Simulation summary

formula & symmetry & system & method & result \\
\hline
titanium diselenide (TiSe$_{2}$) & P6$_{3}$/mmc & - & r²SCAN+D3(BJ) & density of states within about 0.4 eV of the Fermi level 0.436 states/eV per atom \\
NbPdCu$_{4}$ & F$\bar{4}$3m & neutral Cu$_{Pd}$, 24-atom supercell & OFR2 & density of states within about 0.4 eV of the Fermi level 0.546 states/eV per atom \\
NbRhCo4 & F-43m & - & r2SCAN & density of states within about 0.4 eV of the Fermi level 1.003 states/eV per atom; spin polarisation near the Fermi level -59.64 %; largest spin moment on one atom 1.901 μB \\
Fe3Al2Si & P63/mmc & neutral Fe vacancy, 36-atom cell & r2SCAN & density of states within about 0.4 eV of the Fermi level 0.444 states/eV per atom; spin polarisation near the Fermi level -20.62 %; net spin moment of the cell 30.41 μB; largest spin moment on one atom 2.141 μB \\
CaC$_{6}$ & R$\bar{3}$m & - & HISS & density of states within about 0.4 eV of the Fermi level 0.157 states/eV per atom \\
Ti$_{3}$V$_{2}$CN$_{4}$ & I4mm & neutral Va$_{Ti}$ (site 3 of 3), 50-atom supercell & HSE03 & density of states within about 0.4 eV of the Fermi level 0.393 states/eV per atom \\
Cd4HgO5 & C2/m & S substituting for O (next to 6 Cd), 1 in 15 & v2-sregTM & density of states within about 0.4 eV of the Fermi level 0.303 states/eV per atom \\
Pt3Se4Te2 & R3 & S substituting for Te (site 2 of 2), 1 in 8 & r²SCAN+D3(BJ) & density of states within about 0.4 eV of the Fermi level 0.276 states/eV per atom \\